1. CdS in I-4m2, +2% biaxial strain in the (001) plane: AM05 calculated widest DOS gap near the Fermi level EF 1.065 eV, calculated E_LUMO − E_HOMO 1.065 eV [observed: unstrained CdS (hexagonal, P63mc): band gap = 2.42 eV]